Simulation summary

At the rVV10 level, Nb5Ru (P4/mmm) (+1.6% uniaxial strain along [100]) shows a density of states within about 0.2 eV of the Fermi level of 0.836 states/eV per atom, an energy relative to the unstrained cell of 2.261 meV/atom and a uniaxial stress, positive in tension of 2.542 GPa.
At the PBEsol level, V2TaSn (Cmcm) (-0.75% biaxial strain parallel to (001)) shows a density of states within about 0.2 eV of the Fermi level of 0.859 states/eV per atom, an energy relative to the unstrained cell of 1.837 meV/atom and a mean in-plane stress, positive in tension of -2.353 GPa.
At the PBEsol level, Ag2In2Se3S (Pm) (uniaxial strain ∥ [010]: +2%) shows a density of states within about 0.2 eV of the Fermi level of 0.052 states/eV per atom, an energy relative to the unstrained cell of 1.292 meV/atom and a uniaxial stress, positive in tension of 0.813 GPa.
At the LDA level, Sn3CGe2 (I-4m2) shows a density of states within about 0.2 eV of the Fermi level of 0.086 states/eV per atom, a shear modulus (Hill average) of 43.19 GPa, a Young's modulus (Hill average) of 108.3 GPa, an elastic constant C11 of 131.8 GPa, an elastic constant C12 of 38.92 GPa and an elastic constant C13 of 50.01 GPa.
At the r2SCAN level, YScPd2Ga2 (P-3m1) shows a density of states within about 0.2 eV of the Fermi level of 0.535 states/eV per atom, a Drude plasma energy (mean over directions) of 4.748 eV, a Drude plasma energy (in the basal plane) of 4.559 eV, a Drude plasma energy (along c) of 5.105 eV, a resistivity times mean free path, ρλ (mean over directions) of 12.84 10⁻¹⁶ Ω m² and a resistivity times mean free path, ρλ (in the basal plane) of 14.61 10⁻¹⁶ Ω m².
At the r2SCAN level, BaAg2Si2 (I4/mmm) shows a density of states within about 0.2 eV of the Fermi level of 0.354 states/eV per atom, a shear modulus (Hill average) of 40.15 GPa, a Young's modulus (Hill average) of 101.2 GPa, an elastic constant C11 of 114.4 GPa, an elastic constant C12 of 39.25 GPa and an elastic constant C13 of 52.60 GPa.
At the PBEsol+SOC level, Yb2ScInO (P4/mmm) shows a density of states within about 0.2 eV of the Fermi level of 0.487 states/eV per atom.
According to PBEsol, CaMg2Cd2 (I4/mmm) (on the lattice of CaMg2Zn2) has a density of states within about 0.2 eV of the Fermi level of 0.513 states/eV per atom.
At the mBEEF level, BaAl2H2 (P-3m1) shows a density of states within about 0.2 eV of the Fermi level of 0.043 states/eV per atom.
According to r2SCAN, Zr4RuAlN2 (P-6m2) has a density of states within about 0.2 eV of the Fermi level of 0.474 states/eV per atom.
According to WC, Sr3InO (Pm-3m) has a density of states within about 0.2 eV of the Fermi level of 0.964 states/eV per atom.
At the r2SCAN level, Ca3AlO (Pm-3m) (-0.5% uniaxial strain along [110]) shows a density of states within about 0.2 eV of the Fermi level of 0.637 states/eV per atom.
At the optB86b-vdW level, MgSn2 (C2/m) (on the lattice of InSn2) shows a density of states within about 0.2 eV of the Fermi level of 0.567 states/eV per atom and a mean Fermi velocity of 9.376 10⁵ m/s.
At the PBEsol level, Ti2CSi (Pmn21) (same cell size and shape as Zr2CSi) shows a density of states within about 0.2 eV of the Fermi level of 0.624 states/eV per atom.
According to r2SCAN, Al5GaSn (P4/mmm) (same cell size and shape as Mg5GaSn) has a density of states within about 0.2 eV of the Fermi level of 0.436 states/eV per atom.
At the SCAN level, Zr2O (P-3m1) shows a density of states within about 0.2 eV of the Fermi level of 0.283 states/eV per atom and a mean Fermi velocity of 5.869 10⁵ m/s.
At the LDA level, Pd5InP (P4/mmm) (same cell size and shape as Ni5InP) shows a density of states within about 0.2 eV of the Fermi level of 0.103 states/eV per atom.
According to optB86b-vdW, Ni2Ga2Al (P-3m1) (+1% biaxial strain in the (0001) plane, other dimensions held) has a density of states within about 0.2 eV of the Fermi level of 0.281 states/eV per atom, an energy relative to the unstrained cell of 2.422 meV/atom and a mean in-plane stress, positive in tension of 3.052 GPa.
According to HSE06, Mg2LuAg (F-43m) (on the lattice of Mg2LaAg) has a density of states within about 0.2 eV of the Fermi level of 0.539 states/eV per atom and a mean Fermi velocity of 6.820 10⁵ m/s.
At the r2SCAN level, InAl4N4As (R3m) (remark: doubtful) shows a density of states within about 0.2 eV of the Fermi level of 0.055 states/eV per atom.
According to TPSS, L10 AuCu has a density of states within about 0.2 eV of the Fermi level of 0.286 states/eV per atom and a mean Fermi velocity of 9.550 10⁵ m/s.
At the r2SCAN level, Sc3Ni2Ga (P4/mmm) shows a density of states within about 0.2 eV of the Fermi level of 0.611 states/eV per atom, a Drude plasma energy (mean over directions) of 5.020 eV, a Drude plasma energy (in the basal plane) of 5.368 eV, a Drude plasma energy (along c) of 4.239 eV, a resistivity times mean free path, ρλ (mean over directions) of 10.39 10⁻¹⁶ Ω m² and a resistivity times mean free path, ρλ (in the basal plane) of 9.242 10⁻¹⁶ Ω m².
At the PBEsol level, Ta4Nb3 (P6/mmm) (-3.6% (0001) biaxial strain, out-of-plane dimension fixed) shows a density of states within about 0.2 eV of the Fermi level of 0.790 states/eV per atom, an energy relative to the unstrained cell of 71.97 meV/atom and a mean in-plane stress, positive in tension of -19.70 GPa.
According to HSE03, LaAgGa2 (R-3m) has a density of states within about 0.2 eV of the Fermi level of 0.408 states/eV per atom and a mean Fermi velocity of 6.374 10⁵ m/s.
At the PBEsol+SOC level, Sc2ZrZn6 (P6/mmm) shows a density of states within about 0.2 eV of the Fermi level of 0.770 states/eV per atom.
At the HSEsol level, Ta5Fe (P4/mmm) (-1.2% biaxial strain in the (100) plane) shows a density of states within about 0.2 eV of the Fermi level of 0.740 states/eV per atom, a spin polarisation near the Fermi level of 11.59 %, a largest spin moment on one atom of 2.324 μB, an energy relative to the unstrained cell of 4.225 meV/atom and a mean in-plane stress, positive in tension of -3.665 GPa.
At the PBEsol+SOC level, TiTaNb2Ge2 (P4mm) shows a density of states within about 0.2 eV of the Fermi level of 0.505 states/eV per atom.
At the HSE06 level, La2Cu2SbP (P-6m2) (same cell size and shape as La2Pt2SbP) shows a density of states within about 0.2 eV of the Fermi level of 0.749 states/eV per atom.
According to LDA, TaRh2Al (P4/mmm) has a density of states within about 0.2 eV of the Fermi level of 0.512 states/eV per atom and a mean Fermi velocity of 5.848 10⁵ m/s.
At the rSCAN level, ZrZn2Sb (I-4m2) shows a density of states within about 0.2 eV of the Fermi level of 0.363 states/eV per atom and a mean Fermi velocity of 5.245 10⁵ m/s.
According to MS1, CaAl4 (I4/mmm) has a density of states within about 0.2 eV of the Fermi level of 0.252 states/eV per atom.
According to LDA, CsCl-type MgLa has a density of states within about 0.2 eV of the Fermi level of 0.972 states/eV per atom and a mean Fermi velocity of 3.962 10⁵ m/s.